First-principles data

Al2CuTi3 (P2/m) | PBEsol | N(E) within ~0.4 eV of E_F: 0.966 states/eV per atom | arithmetic mean of the Voigt and Reuss shear moduli: 56.35 GPa | Young's modulus (Voigt–Reuss–Hill average): 147.1 GPa | ν_H: 0.306 | speed of sound (longitudinal, polycrystalline): 6.474 km/s | v_t (polycrystal): 3.426 km/s
Sr4CaO5 (I4/m) | vdW-DF (remark: doubtful: it includes the strain energy of another functional's geometry) | enthalpy of formation: -3.10 eV/atom
InIrZrMg (F-43m) | MACE-MPA-0 (machine-learned potential) | lowest optical phonon frequency at Γ (imaginary shown as negative): 104.5 cm-1
SnCa3Se4 (P4/mmm), (110) facet, 8.8 Å thick film | HSE03 | VBM depth below vacuum: 4.14 eV
Pt3Zr2S5Se5 (P3m1), Te_Se defect (site 5 of 5), site fraction 1/15 | rVV10 (remark: doubtful: the average over energy may be far from the value at the Fermi level itself, and can even change the other way) | N(E) within ~0.4 eV of E_F: 0.169 states/eV per atom
CdAg2GeSeTe3 (Cm), (010) facet, 4.4 Å thick film | PBEsol+D3 (remark: doubtful: it includes the strain energy of another functional's geometry) | specific surface energy: 0.51 J/m²
Sn2NiMg (Cmmm), (100) facet, 4.6 Å thick film | LDA (remark: doubtful: it includes the strain energy of another functional's geometry) | specific surface energy: 0.93 J/m²
Hf6CO2 (P-31m) | HSE06 | enthalpy of formation: -1.38 eV/atom
BaCuGe3 (I4mm), (100) surface, 6.8 Å film | PBEsol (remark: doubtful) | N(E) within ~0.2 eV of E_F: 0.521 states/eV per atom
Bi2UO6 (P-3m1) | HSE06 | unit cell dimension a: 3.894 Å | unit cell dimension c: 9.400 Å | crystal density: 10.12 g cm⁻³ | average distance from each atom to its closest neighbor: 2.187 Å | closest atom–atom distance: 1.951 Å
ordered Ga0.75Al0.25P0.5As0.5 (Pm), neutral Al_Ga defect (site 2 of 3), periodic cell with 32 atoms | r²SCAN | mean outward displacement of first-shell atoms from the defect site: 0.000 Å | maximum displacement of a host atom from its unrelaxed position: 0.004 Å
B1 ScS, Bi_Sc defect, site fraction 1/27 | r²SCAN (remark: doubtful: a label or description may not fit the structure that was computed) | average of the 6 shortest interatomic distances from the doping site: 3.028 Å